Calculated properties

1. dissociation of adsorbed Co(CH₂CHCH₂)(CO)₃ into adsorbed Co(CO)₃ and CH₂CHCH₂ on Si-terminated CoSi₂(111) with 8.1 preadsorbed H atoms per nm², supercell area of 1.49 nm²: optB88-vdW//rev-vdW-DF2 (remark: the same calculation in rev-vdW-DF2 missed its lab check on clean surfaces' barriers; the layer has a lower arrangement that the search missed; a lower path may have been missed; any barrier to entering the layer is left out) transition-state energy referenced to the vapor-phase reactant -1.04 eV
2. the reaction MoHCp(CO)3* → MoH(cyclo[CCHCHCHCH])(CO)3* + H* on Mo(110) precovered with 11.4 O per nm², 1.75 nm² cell: optB88-vdW//rev-vdW-DF2 (remark: the same calculation in rev-vdW-DF2 missed its lab check on clean surfaces' barriers; the layer has a lower arrangement that the search missed; the barrier may be far too high, as the path may not begin at the reactant's lowest pose) transition-state energy referenced to the vapor-phase reactant -0.40 eV
3. reaction Cu(dmap)2* → Cu(CH3N(CH3)CH2CH(CH2)O)(dmap)* + H* on Al-terminated θ-CuAl2(001) precovered with 1.6 dmap per nm², 1.83 nm² cell, dmap: 1-dimethylamino-2-propoxide: rev-vdW-DF2 (remark: this method missed its lab check on clean surfaces' barriers; the surface itself rearranges; the layer rearranges into a higher form than its reference, and a lower one may exist) transition-state energy referenced to the vapor-phase reactant -1.44 eV
4. reaction Ti(CH3)2Cp2* → Ti(CH2)(CH3)Cp2* + H* on Si-terminated C54-TiSi2(111) precovered with 5.5 I per nm², supercell area of 1.82 nm²: r²SCAN+rVV10//rev-vdW-DF2 (remark: the same calculation in rev-vdW-DF2 missed its lab check on clean surfaces' barriers; the layer rearranges into a higher form than its reference, and a lower one may exist) transition-state energy referenced to the vapor-phase reactant 0.69 eV, coverage-induced shift of the transition-state energy from its clean-surface value, both relative to the gas phase 0.92 eV
5. SiH₃N(CH₃)₂* dissociation to SiH₂N(CH₃)₂* and H* on the Co/Si-terminated CoSi(100) surface at a preadsorbed PF₃ coverage of 4.3 nm⁻², supercell area of 1.17 nm²: optB88-vdW//rev-vdW-DF2 (remark: the same calculation in rev-vdW-DF2 missed its lab check on clean surfaces' barriers) transition-state energy referenced to the vapor-phase reactant -1.04 eV, coverage-induced shift of the transition-state energy from its clean-surface value, both relative to the gas phase 0.84 eV
6. Cl transfer to the surface (SiHCl₃* → SiHCl₂* + Cl*) on the Si-terminated NbSi₂(101̄2) slab with a preadsorbed F layer of 16.3 atoms nm⁻², supercell area of 1.53 nm²: rev-vdW-DF2 (remark: this method missed its lab check on clean surfaces' barriers; the layer has a lower arrangement that the search missed; the barrier may be too high, as the path starts above the reactants' lowest state; the surface itself rearranges; the layer rearranges into a higher form than its reference, and a lower one may exist; may include a further rebuilding of the surface) transition-state energy referenced to the vapor-phase reactant 3.90 eV
7. reaction Ir(EtCp)(CO)2* → Ir(EtCp)(CO)* + CO* on Ir(111) precovered with 1.9 (EtCp) per nm², supercell area of 1.61 nm²: RPBE//rev-vdW-DF2 transition-state energy referenced to the vapor-phase reactant 0.57 eV
8. HCHO(ads) → CH₂(ads) + O(ads) on Ru(0001) at a C₂H₅ precoverage of 5.9 nm⁻², supercell area of 1.02 nm²: rev-vdW-DF2 (remark: this method missed its lab check on clean surfaces' barriers; any barrier to entering the layer is left out) transition-state energy referenced to the vapor-phase reactant 0.09 eV
9. elementary step SiI₂* → SiI* + I* on Si-terminated MoSi₂(101̄1) (hexagonal phase): rev-vdW-DF2 (remark: this method missed its lab check) transition-state energy referenced to the vapor-phase reactant -2.63 eV
10. reaction NiCp(NO)* → Ni(NO)* + (Cp)* on Ni-terminated δ-Ni2Si(100) (axes b < a < c) precovered with 3.8 Cl per nm², supercell area of 1.05 nm²: optB88-vdW//rev-vdW-DF2 (remark: the same calculation in rev-vdW-DF2 missed its lab check on clean surfaces' barriers; the barrier may be too high, as the path starts above the reactants' lowest state; the layer rearranges into a higher form than its reference, and a lower one may exist) transition-state energy referenced to the vapor-phase reactant -1.40 eV, coverage-induced shift of the transition-state energy from its clean-surface value, both relative to the gas phase 0.42 eV
11. WOF₄(ads) → WF₄(ads) + O(ads) on WSi₂(112) (tetragonal, Si termination, Cl precoverage 6.4 nm⁻²), supercell area of 1.24 nm²: RPBE//rev-vdW-DF2 (remark: the layer has a lower arrangement that the search missed; the saddle has no imaginary mode on a rigid slab; the surface itself rearranges; may include a further rebuilding of the surface) transition-state energy referenced to the vapor-phase reactant 3.21 eV
12. reaction AlH3(N(CH3)3)* → AlH3* + N(CH3)3* on Al/Sc-terminated Al3Sc(111) precovered with 3.4 N(CH3)2 per nm², supercell area of 1.16 nm²: optB88-vdW//rev-vdW-DF2 (remark: the same calculation in rev-vdW-DF2 missed its lab check on clean surfaces' barriers; the layer rearranges into a higher form than its reference, and a lower one may exist; only an estimate, as no saddle converged) transition-state energy referenced to the vapor-phase reactant -0.12 eV, coverage-induced shift of the transition-state energy from its clean-surface value, both relative to the gas phase 0.74 eV
13. Cl transfer to the surface (SiH₂Cl₂* → SiH₂Cl* + Cl*) on the Si-terminated TaSi₂(101̄2) slab with a preadsorbed Br layer of 7.9 atoms nm⁻², supercell area of 1.53 nm²: r²SCAN+rVV10//rev-vdW-DF2 (remark: the same calculation in rev-vdW-DF2 missed its lab check on clean surfaces' barriers; the layer has a lower arrangement that the search missed; the surface itself rearranges; the layer rearranges into a higher form than its reference, and a lower one may exist; may include a further rebuilding of the surface; only an estimate, as no saddle converged) transition-state energy referenced to the vapor-phase reactant 2.20 eV
14. the reaction MoO2Br2* → MoO2Br* + Br* on Si-terminated Mo3Si(110) precovered with 14.8 H per nm², 1.35 nm² cell: r²SCAN+rVV10//rev-vdW-DF2 (remark: the same calculation in rev-vdW-DF2 missed its lab check on clean surfaces' barriers; the barrier may be too high, as the path starts above the reactants' lowest state; the layer rearranges into a higher form than its reference, and a lower one may exist) transition-state energy referenced to the vapor-phase reactant -2.26 eV, coverage-induced shift of the transition-state energy from its clean-surface value, both relative to the gas phase 0.79 eV
15. step AlCl* → Al* + Cl* on the Al/Rh-terminated RhAl(110) surface with an O precoverage of 8.9 nm⁻², supercell area of 1.01 nm²: RPBE//rev-vdW-DF2 (remark: the saddle has no imaginary mode on a rigid slab; the surface itself rearranges; the layer rearranges into a higher form than its reference, and a lower one may exist; may include a further rebuilding of the surface; any barrier to entering the layer is left out) transition-state energy referenced to the vapor-phase reactant -2.25 eV
16. the reaction Ni(CH2CHCH2)(Cp)* → Ni(Cp)* + CH2CHCH2* on Al/Ni-terminated NiAl(110) precovered with 4.3 C2H5 per nm², 0.94 nm² cell: RPBE//rev-vdW-DF2 (remark: the layer rearranges into a higher form than its reference, and a lower one may exist; DFT didn't follow the whole path) transition-state energy referenced to the vapor-phase reactant 4.05 eV
17. reaction Rh(CH2CHCH2)(CO)2* → Rh(CH2CCH2)(CO)2* + H* on Si-terminated MnP-type RhSi(011) (axes b < a < c) precovered with 3.8 CH2CHCH2 per nm², supercell area of 1.58 nm²: RPBE//rev-vdW-DF2 (remark: the layer has a lower arrangement that the search missed; the surface itself rearranges; the barrier may be too low, as DFT didn't follow the whole path; any barrier to entering the layer is left out) transition-state energy referenced to the vapor-phase reactant 2.45 eV
18. reaction Rh(EtCp)(chd)* → Rh(chd)* + (EtCp)* on Rh(211) precovered with 11.2 H per nm², 1.78 nm² cell, chd: 1,3-cyclohexadiene: RPBE//rev-vdW-DF2 (remark: the saddle has no imaginary mode on a rigid slab; an earlier saddle may be higher) transition-state energy referenced to the vapor-phase reactant 0.69 eV
19. surface AlH(CH₃)₂ splitting into AlH(CH₃) and CH₃, all adsorbed, on Al/Ir-terminated IrAl(110) precovered with 7.8 Cl per nm², supercell area of 1.02 nm²: RPBE//rev-vdW-DF2 (remark: the saddle has no imaginary mode on a rigid slab; the surface itself rearranges; the layer rearranges into a higher form than its reference, and a lower one may exist; the barrier may be too low, as DFT didn't follow the whole path; any barrier to entering the layer is left out) transition-state energy referenced to the vapor-phase reactant 0.30 eV
20. the reaction Ni(CH2CHCH2)2* → Ni(CH2CHCH2)(CH2CCH2)* + H* on Si-terminated NiSi2(111) precovered with 2.6 N(CH3)2 per nm², 1.15 nm² cell: RPBE//rev-vdW-DF2 (remark: the barrier may be too low, as DFT didn't follow the whole path) transition-state energy referenced to the vapor-phase reactant 1.63 eV, coverage-induced shift of the transition-state energy from its clean-surface value, both relative to the gas phase 1.74 eV
21. reaction SiH2I2* → SiH2I* + I* on Si-terminated IrSi(011) (axes b < a < c) precovered with 2.5 CH2CHCH2 per nm², supercell area of 1.57 nm²: rev-vdW-DF2 (remark: this method missed its lab check on clean surfaces' barriers; any barrier to entering the layer is left out; the saddle is mainly another motion than the bond's breaking) transition-state energy referenced to the vapor-phase reactant 0.28 eV
22. Al(N(CH₃)₂)2(EtCp)(a) → Al(N(CH₃)₂)(EtCp)(a) + N(CH₃)₂(a) on aluminum/Ru-terminated RuAl(110): rev-vdW-DF2 (remark: this method missed its lab check) transition-state energy referenced to the vapor-phase reactant -2.95 eV
23. reaction Al(C2H5)2(EtCp)* → Al(C2H5)2* + (EtCp)* on Al-terminated Ni2Al3(10-11): optB88-vdW//rev-vdW-DF2 (remark: the same calculation in rev-vdW-DF2 missed its lab check) transition-state energy referenced to the vapor-phase reactant -2.19 eV
24. the reaction TiF4* → TiF3* + F* on Al-terminated Al3Ti(110) precovered with 5.7 C2H5 per nm², 1.4 nm² cell: RPBE//rev-vdW-DF2 (remark: the barrier may be too high, as the path starts above the reactants' lowest state; the saddle has no imaginary mode on a rigid slab; the layer rearranges into a higher form than its reference, and a lower one may exist; any barrier to entering the layer is left out) transition-state energy referenced to the vapor-phase reactant 2.15 eV
25. reaction Zr(N(CH3)2)3(Cp)* → Zr(N(CH3)2)3* + (Cp)* on Al-terminated D023-ZrAl3(110): RPBE//rev-vdW-DF2 (remark: only an estimate, as no saddle converged) transition-state energy referenced to the vapor-phase reactant 1.55 eV
26. the reaction Al(C2H5)3* → Al(C2H5)2* + C2H5* on Al/Co-terminated CoAl(110) precovered with 14.3 Al per nm², 0.91 nm² cell: rev-vdW-DF2 (remark: this method missed its lab check on clean surfaces' barriers; the saddle has no imaginary mode on a rigid slab) transition-state energy referenced to the vapor-phase reactant -1.65 eV